| compound | case | theory | remark | result |
|---|---|---|---|---|
| gaseous MnCp(CO)(NCMe) | name: (acetonitrile)(carbonyl)(cyclopentadienyl)manganese | ωB97M-V//ωB97X-D3(BJ) | not checked against measurements; a ground state's spin is unsure; the ion may have a lower form; spin-contaminated | EA (adiabatic, to the rearranged anion) 0.92 eV |
| gaseous Mn(iPr-amd)2 | name: bis(N,N'-diisopropylacetamidinato)manganese | B2GP-PLYP-D3(BJ)//ωB97X-D3(BJ) | not checked against measurements; the ion is at best metastable | adiabatic EA -0.62 eV; vertical detachment energy (VDE) of the anion 0.53 eV |